| formula | case | method | remark | result |
|---|---|---|---|---|
| interstitial H in amorphous In-W oxide (In:W = 5:1) | charge -1, as a hydroxyl whose O is bonded to In at 2.26 Å, In at 2.28 Å, In at 2.52 Å, with the next O 2.16 Å from H | DFT (r2SCAN) | a learned potential made the glass; this method's wavenumbers just missed their lab check | harmonic O-H stretch wavenumber 3635 cm-1; O-H bond length 0.971 Å; Bader charge of H 0.58 e |
| (100)-oriented Si0.5Ge0.5 with a bare surface (tilted dimers, p(2×2) superstructure) | Cl atom (bonded to Al, and to Si of the surface) of intact adsorbed AlCl3, at a coverage of 0.82/nm² | r2SCAN on r2SCAN+rVV10 geometries | one random arrangement of the alloy | Bader charge of Cl (ground state) -0.79 e; Bader charge of Cl (with the core hole, counting its charge) -0.09 e; adsorbate's gain of Bader electrons with the core hole (which overstates the charge transfer) 0.27 |
| clean (100) facet of TiC | ordered monolayer of the phosphonic acid C12H27O3P (R-PO(OH)2 → RPO3H* + ½ H2, R = dodecyl), molecular coverage 3.57 nm⁻², 1 per periodic cell | rev-vdW-DF2 | not checked against measurements | reaction energy per molecule (from the uncoated surface and the gas, negative if favourable) -2.73 eV; reaction energy per area (from the uncoated surface and the gas, negative if favourable) -9.8 eV/nm²; work function of the uncoated surface 4.72 eV |
| As_Ga defect near the HfO2-on-GaAs(110) interface | depth 1.1 Å into GaAs from interface 2 (bottom GaAs(110)/HfO2 interface), bonded to 3 As and 1 O | hybrid DFT (HSE06) | one site in one model; one charge is only metastable; includes a wider rearrangement of the stack; the defect moves or rebonds away from this site; not converged with the cell's size; this method missed its lab check | transition level above valence band of amorphous HfO2 (-2/-4) 4.57 eV; transition level below conduction band of amorphous HfO2 (-2/-4) 0.99 eV; transition level above valence band of GaAs (-3/-4) 1.45 eV; transition level below conduction band of GaAs (-3/-4) -0.20 eV; transition level above valence band of amorphous HfO2 (-3/-4) 4.56 eV; transition level below conduction band of amorphous HfO2 (-3/-4) 0.99 eV |
| six-coordinate site of α-AlF3(01-12) | ligand transfer F* + HBr → Br* + HF, which hands Br to a top Al atom (originally bonded to 6 F), 1.92 nm² supercell | ωB97M-V//r2SCAN+rVV10 | r2SCAN+rVV10 missed its lab check on barriers; a higher saddle may lie on the way; a lower path may exist | activation barrier (from the adsorbed state) 1.12 eV; transition-state energy (relative to the separated reactants) 0.27 eV; reverse barrier (from the adsorbed products) 1.38 eV; overall barrier (largest rise from any state to a later one, desorption included) 1.44 eV |
| Ru(0001) + 1/4 ML O (hcp hollows, 2×2) | band of the Si-O stretch of O bonded to three Ru and Si (mixed with the symmetric Ru-O stretch of O bonded to three Ru and Si; one mode per cell) at the reacting site after the step SiMe3(NMe2) → SiMe3* + NMe2*, 1.0 nm² surface cell | r2SCAN+rVV10 | not checked against measurements; the product may have lower forms | infrared intensity (per cell, field normal to the surface) 39 km/mol |
| reaction Ir(EtCp)(chd)* → Ir(chd)* + (EtCp)* on Ir(111) precovered with 3.7 NH per nm² | 1.61 nm² cell, chd: 1,3-cyclohexadiene | harmonic transition-state theory on optB88-vdW//rev-vdW-DF2 | the same calculation in rev-vdW-DF2 missed its lab check on clean surfaces' barriers; the layer has a lower arrangement that the search missed; the search may have missed a lower arrangement of the layer; any barrier to entering the layer is left out; DFT didn't follow the whole path; the saddle is mainly another motion than the bond's breaking; may be too fast, as any rise to the separated fragments isn't counted | log10 of the reaction probability per collision from the gas (300 °C, if the layer doesn't block it) -6.0 |
| Co_i in amorphous GeS2 | -1 charge state, Fermi level at the middle of the gap, averaged over supercells using the most stable site in each | PBEsol on r2SCAN geometries | not checked against measurements; a learned potential made the glass; the guest binds to a flaw of the glass in some cells | solution energy (against bulk Co) 0.35 eV; solution energy (against a free Co atom) -5.47 eV |